## Pt-Hg compound Pt3Hg [Pm-3m], Au substitutional on Hg (AuHg), 1 in 8
MACE-MPA-0 (machine-learned potential) results
substitution energy E_sub: 0.03 eV

## manganese nickel titanium oxide (MnNiTi2O6) [R3], Au substitutional on Ni (AuNi), 1 in 4
GGA-PBE results
substitution energy E_sub: 2.60 eV

## tungsten molybdenum silicide (W2MoSi6) [Fmmm], Ge substitutional on Si (GeSi) (next to 3 Mo, 5 Si and 2 W), 1 in 18
GGA-PBEsol results
substitution energy E_sub: 0.71 eV

## zinc blende silicon carbide, B substitutional on C (BC), 1 in 16
GGA-PBE results
substitution energy E_sub: 2.17 eV

## ordered Cd0.8Zn0.2Te [Cm], Br substitutional on Te (BrTe) (site 5 of 5), 1 in 15
LDA results
remark: doubtful: it includes the strain energy of another functional's geometry
substitution energy E_sub: 0.20 eV

## PtNiAl3 [Cm], Si substituting for Al (next to 6 Al, 2 Ni and 3 Pt), under -0.5% of biaxial strain in the (11-20) plane, 1 in 18
GGA-PBE results
remark: doubtful: it includes the strain energy of another functional's geometry
substitution energy E_sub: 0.49 eV

## TaSn2S3Se3, As substitutional on S (AsS) (site 1 of 3) in a sheet, 1 in 9
GGA-PBE results
substitution energy E_sub: 1.54 eV

## BaPtSb [P-6m2], Bi substituting for Sb, 1 in 8
rSCAN results
remark: doubtful: it includes the strain energy of another functional's geometry
substitution energy E_sub: 0.66 eV